Calculated properties

formula & system & method & remark & result \\
\hline
atomic O on the Ru(10-11) surface & 1.5 O atoms/nm², most stable site & rev-vdW-DF2 & - & height of the oxygen atom over the uppermost atoms of the pristine surface 1.27 Å; r(O–nearest Ru) 2.01 Å; AIM atomic charge q_O -0.82 e \\
transition state for diffusion of O into the TiN(100) surface & 1.4 O/nm², most stable surface site ↔ most stable subsurface site within the top 2.15 Å & rev-vdW-DF2 & - & height of the oxygen atom over the uppermost atoms of the pristine surface 0.24 Å; r(O–nearest N) 1.50 Å; r(O–nearest Ti) 2.09 Å; AIM atomic charge q_O -0.98 e \\
subsurface O interstitial at the Sc-terminated ScSi(010) surface & axes c < a < b, the most weakly bound atom of an adsorbed layer of 10.3 O atoms/nm² (6 per cell), with the others left on the surface, most stable site 2.15 to 4.3 Å deep & rev-vdW-DF2 & a whole plane shifted sideways, so it may depend on the slab's size & height of the oxygen atom over the uppermost atoms of the pristine surface -3.81 Å; r(O–nearest Sc) 2.11 Å; r(O–nearest Si) 2.53 Å; d(O–O) to the nearest other atom of the adlayer 5.06 Å; AIM atomic charge q_O -1.35 e \\
O at a subsurface interstitial site of FM Ni(111) & adsorbate density 4.2 O nm⁻² (2/cell), lowest-energy position of the weakest-bound atom for depths from 2.15 to 4.3 Å, remaining adsorbates on the surface & rev-vdW-DF2 & - & height of the oxygen atom over the uppermost atoms of the pristine surface -2.91 Å; r(O–nearest Ni) 1.88 Å; d(O–O) to the nearest other atom of the adlayer 4.46 Å; AIM atomic charge q_O -0.98 e; shift in the total slab moment -0.6 μ_B \\
saddle point for O migration into the Cu(100) surface & Γ_O = 5.1 nm⁻² (3 atoms per cell), only the most weakly bound adatom displaced, between the most stable site 0–2.15 Å deep and the most stable site 2.15–4.3 Å deep & rev-vdW-DF2 & - & height of the oxygen atom over the uppermost atoms of the pristine surface -2.27 Å; r(O–nearest Cu) 1.87 Å; d(O–O) to the nearest other atom of the adlayer 3.94 Å; AIM atomic charge q_O -1.03 e \\
atomic O on the Mo/Si-terminated tetragonal MoSi2(110) surface & 5 O* per cell, areal density 9.3 nm⁻², weakest-binding O at its minimum-energy site, other O* staying adsorbed & rev-vdW-DF2 & - & height of the oxygen atom over the uppermost atoms of the pristine surface 0.94 Å; r(O–nearest Si) 1.72 Å; r(O–nearest Mo) 2.08 Å; d(O–O) to the nearest other atom of the adlayer 2.54 Å; AIM atomic charge q_O -1.50 e \\